At the MACE-MPA-0 (machine-learned potential) level, orthorhombic FeIr₂Nb (Cmcm) shows a shear modulus (Hill average) of 112.8 GPa, a Young's modulus (Hill average) of 296.0 GPa, a Poisson's ratio (Hill average) of 0.312, a longitudinal speed of sound in a polycrystal of 5.184 km/s, a transverse speed of sound in a polycrystal of 2.710 km/s and an elastic Debye temperature of 370.9 K.
According to PET-OMAD-S (machine-learned potential), triclinic ordered HgGe₀.₅Si₀.₅As₂ (P1) has a bulk modulus of 51 GPa.